Relaxed structures from a DFT study of the reaction SiH4* → SiH3* + H* on Si-terminated tetragonal WSi2(112) precovered with 4.8 CH3 per nm²

They can include metastable forms and reference structures, such as a clean host or a free molecule. Learned potentials proposed many of the starting structures, and made any amorphous part.

A slab (C6H18Si60W24), relaxed in rev-vdW-DF2 with the first 48 atoms held:
108
Lattice="12.8777 0 0 -3.2607 9.6582 0 0 0 25" pbc="T T F"
Si 3.079 3.092 6
Si 9.518 3.092 6
Si -0.154 6.311 6
Si 6.285 6.311 6
Si 3.051 9.531 6
Si 9.49 9.531 6
Si 5.51 2.3 6.67
Si 11.949 2.3 6.67
Si 2.276 5.519 6.67
Si 8.715 5.519 6.67
Si -0.957 8.739 6.67
Si 5.482 8.739 6.67
W 1.479 1.485 7.322
W 7.918 1.485 7.322
W 4.685 4.705 7.322
W 11.124 4.705 7.322
W 1.451 7.924 7.322
W 7.89 7.924 7.322
Si 3.887 0.671 7.973
Si 10.326 0.671 7.973
Si 0.654 3.89 7.973
Si 7.093 3.89 7.973
Si 3.86 7.109 7.973
Si 10.299 7.109 7.973
Si 3.085 3.098 8.643
Si 9.524 3.098 8.643
Si -0.148 6.317 8.643
Si 6.29 6.317 8.643
Si 3.057 9.537 8.643
Si 9.496 9.537 8.643
W 5.493 2.283 9.294
W 11.932 2.283 9.294
W 2.26 5.503 9.294
W 8.699 5.503 9.294
W -0.973 8.722 9.294
W 5.465 8.722 9.294
Si 1.462 1.468 9.946
Si 7.901 1.468 9.946
Si 4.668 4.688 9.946
Si 11.107 4.688 9.946
Si 1.435 7.907 9.946
Si 7.874 7.907 9.946
Si 3.893 0.676 10.616
Si 10.332 0.676 10.616
Si 0.66 3.896 10.616
Si 7.099 3.896 10.616
Si 3.866 7.115 10.616
Si 10.304 7.115 10.616
W 3.085 3.1 11.259
W 9.524 3.1 11.259
W -0.147 6.32 11.259
W 6.291 6.319 11.259
W 3.058 9.539 11.259
W 9.497 9.539 11.259
Si 5.509 2.301 11.888
Si 11.948 2.301 11.888
Si 2.276 5.521 11.888
Si 8.715 5.521 11.888
Si -0.957 8.74 11.888
Si 5.482 8.74 11.888
Si 1.454 1.463 12.793
Si 7.893 1.462 12.793
Si 4.659 4.681 12.794
Si 11.098 4.682 12.794
Si 1.427 7.901 12.793
Si 7.865 7.902 12.795
W 3.906 0.691 13.139
W 10.345 0.691 13.139
W 0.673 3.91 13.139
W 7.112 3.91 13.139
W 3.879 7.13 13.139
W 10.317 7.13 13.139
Si 3.045 3.06 13.872
Si 9.483 3.06 13.871
Si -0.188 6.28 13.871
Si 6.25 6.279 13.871
Si 3.017 9.499 13.871
Si 9.457 9.499 13.871
Si 5.551 2.35 14.508
Si 11.99 2.349 14.509
Si 2.317 5.57 14.509
Si 8.757 5.569 14.508
Si -0.915 8.788 14.509
Si 5.522 8.79 14.509
C 5.54 2.343 16.411
C 11.976 2.344 16.413
C 2.305 5.562 16.412
C 8.746 5.564 16.412
C -0.925 8.782 16.412
C 5.509 8.784 16.412
H 2.082 0.133 16.777
H 8.52 0.135 16.777
H 4.817 1.62 16.815
H 11.25 1.623 16.816
H 0.105 2.09 16.783
H 6.548 2.092 16.78
H 5.288 3.351 16.777
H 11.727 3.353 16.778
H 1.584 4.836 16.815
H 8.023 4.842 16.817
H 3.314 5.313 16.782
H 9.754 5.313 16.781
H 2.05 6.569 16.778
H 8.495 6.573 16.777
H -1.647 8.059 16.817
H 4.782 8.063 16.815
H 0.084 8.533 16.78
H 6.515 8.53 16.783
